Calculated properties

| Formula | Space group | Case | Functional | Remark | Result |
|---|---|---|---|---|---|
| Cu | No. 225 | sheared along [1-10] on (110), cell otherwise free to relax | PBEsol | the same calculation in r2SCAN missed its lab check | ideal shear strength (first maximum of the true stress) 2.65 GPa |
| ZnO | No. 186 | hexagonal wurtzite, shear plane (0001), shear direction [1-100], cell otherwise free to deform | HSE06 on r2SCAN geometries | the same calculation in r2SCAN missed its lab check | estimated ideal shear strength (ISS) at the peak strain from r2SCAN 9.37 GPa |
| AlN | No. 186 | ordered alloy with sulfur at a site fraction x = 1/8 on the nitrogen sublattice, hexagonal wurtzite, P3m1-symmetric Al8N7S cell with no net charge, shear deformation in the (10-10)[-12-10] system, otherwise stress-free | PBEsol | not checked against measurements; earlier instabilities weren't tested | ideal shear strength (first maximum of the true stress) 14.6 GPa; engineering shear strain γm corresponding to the stress maximum 21 %; Δτ_ideal/τ_ideal(pure host) -12.9 % |
| MgO | No. 225 | sheared along [1-10] on (111), cell otherwise free to relax | PBEsol | the same calculation in r2SCAN missed its lab check; in r2SCAN an instability sets in before the peak | ideal shear strength (first maximum of the true stress) 17.9 GPa |
| GaAs | F-43m | under a constant hydrostatic tension of 2 GPa, in shear on (111) along [11-2], other stresses relaxed, stress and strain counted from the hydrostatic state | HSE06 on r2SCAN geometries | not checked against measurements; a rough estimate, from a coarse k-mesh; another distortion may set in much earlier | estimated ideal shear strength (ISS) at the peak strain from r2SCAN 6.71 GPa |
| GaN | No. 186 | ordered alloy with aluminum at a site fraction x = 1/6 on the gallium sublattice, hexagonal wurtzite, P31m-symmetric Ga5AlN6 cell with no net charge, shear deformation in the (10-10)[-12-10] system, otherwise stress-free | HSE06 on r2SCAN geometries | not checked against measurements; earlier instabilities weren't tested | estimated ideal shear strength (ISS) at the peak strain from r2SCAN 21.0 GPa |
| Si | Fd-3m | ordered alloy with Mg on 1 of 16 Si sites, neutral Si15Mg cell of symmetry F-43m, in shear on (111) along [11-2], other stresses relaxed | RPBE | not checked against measurements; the functionals may not fail in the same way; earlier instabilities weren't tested | ideal shear strength (first maximum of the true stress) 5.06 GPa; engineering shear strain γm corresponding to the stress maximum 26.2 %; Δτ_ideal/τ_ideal(pure host) -35.2 % |
| RuAl | No. 221 | sheared along [-1-11] on (123), cell otherwise free to relax | r²SCAN | this method missed its lab check; in r2SCAN an instability sets in before the peak | ideal shear strength (first maximum of the true stress) 18.2 GPa; ratio of ideal shear strength to shear modulus 0.177 |